DFT results

hydroxylated α-cristobalite SiO$_{2}$(101) (4.9 OH/nm², single silanols), etch step (*O)3SiF + PF5(g) → (*O)2SiF2 + *OPF4 (PF5 breaking the Si-O back bond), lateral cell size: 1.63 nm² by HSE06-D3(BJ)//r²SCAN+rVV10 with a ωB97M-V cluster correction (remark: r2SCAN+rVV10 missed its lab check on barriers) => forward barrier from the adsorbed state 1.14 eV, ΔE$_{TS}$ vs. isolated reactants 0.84 eV, energy barrier for the reverse reaction 0.33 eV, overall barrier height (largest energy of any state relative to any preceding state) 1.14 eV